Simulation summary

4H-SiC (space group P63mc), interstitial Ru, 4H polytype, charge -1, spin 1/2, about C1 symmetry, nucleus: Si with 4 C at 1.86 to 2.01 Å and 1 Ru at 2.28 Å, 2.28 Å from the atom with the most spin
functional: hybrid DFT (HSE06)
remark: the isotropic part lacks core polarization
weakest principal silicon-29 hyperfine coupling: 13.7 MHz
middle principal silicon-29 HFC value by magnitude: 15.4 MHz
²⁹Si HF tensor principal value A_ii (largest in magnitude): 16.3 MHz

diamond cubic Si (space group Fd-3m, no. 227), interstitial fluorine atom paired with a tellurium substitutional, charge 0, spin 1/2, about C3v symmetry, nucleus: Si with 1 F at 1.72 Å, 3 Si at 2.36 Å and 1 Te at 2.90 Å, 4.5 Å from the atom with the most spin
functional: hybrid DFT (HSE06)
remark: the cell is far too small for this state; sensitive to the k-mesh; rough, as it's sensitive to the k-mesh; the isotropic part lacks core polarization
weakest principal silicon-29 hyperfine coupling: -32.5 MHz
middle principal silicon-29 HFC value by magnitude: -32.7 MHz
²⁹Si HF tensor principal value A_ii (largest in magnitude): -32.7 MHz